DFT results

According to r2SCAN, LaHfO [P21/m] has a maximum local moment m_max of 0.47 μ_B, a magnetic polarization J of 0.00 T, a magnitude of the spin polarization at the Fermi level of 0.00 % and an energetic preference for ferromagnetism over the lowest-lying alternative ordering of -20 meV per magnetic atom.
At the r2SCAN+U level, ZrTiO4 [P-1] shows a magnetic moment of 0.00 μB/atom.
At the r2SCAN+rVV10 level, ZrTa2O7 [P-1] shows a density ρ of 7.71 g/cm^3, an E_compound − E_competing phases of 46 meV/atom and an energy of cohesion of 7.55 eV atom⁻¹.
At the r2SCAN level, MoCuSi2 [C2/c] shows a volume of 13.0 A^3/atom.
At the r2SCAN+U level, AuCrTiMoO6 [P21/c] shows a ΔHf of -2.21 eV atom⁻¹.
At the r2SCAN+rVV10 level, Nb2VSe9 [P-1] (remark: the magnetic order is undecided) shows a magnetic moment of 0.00 μB/atom.
According to r2SCAN, MgAlNbWN4 [P3m1] has a G of 162 GPa and an E of 402 GPa.
At the r2SCAN level, La2PtO5 [C2/c] shows a computed direct band gap of 1.14 eV.
According to r2SCAN, YWN3 [Cmme] has a magnetic moment of 0.00 μB/atom.
According to r2SCAN, Al2C [I41/amd] has a volume of 12.1 A^3/atom.
At the r2SCAN level, Mn4OsPd3 [I4mm] shows a G of 72 GPa and an E of 186 GPa.
According to r2SCAN+U, NiFeHfO5 [P-1] has a ΔHf of -2.24 eV atom⁻¹.
According to r2SCAN, Y4MgIrSi2(211) [I4/mcm] has a surface formation energy of 1.09 J/m2.
According to r2SCAN, KBiScOsO6(01-12) [R3] (remark: may be polar) has a surface formation energy of 1.02 J/m2.
According to r2SCAN, NaCl-type MgSe has a density ρ of 4.18 g/cm^3, an E_compound − E_competing phases of 11 meV/atom and an energy of cohesion of 3.58 eV atom⁻¹. Experiment gives it a density of 4.2 g/cm³ (rock salt). Experiment gives MgSe (phase not stated) a cohesive energy of 662 kJ/mol (heats of formation).
According to r2SCAN, Mn3Sc4In6Al11O36 [P321] has a volume of 10.5 A^3/atom.